First-principles data

Al2SiO5 [Pnnm] / r2SCAN+rVV10 / calculated largest spacing between adjacent energy levels near the Fermi level 5.547 eV / calculated energy gap between occupied and unoccupied states 5.547 eV; vs measured: band gap = 9.2 eV (andalusite, 300 K, normal-incidence specular reflectance)
Sc8C4Sb2AsP [Imm2] / vdW-DF-cx / density of electronic states g(E) within roughly 0.4 eV on either side of the Fermi level 0.286 states/eV per atom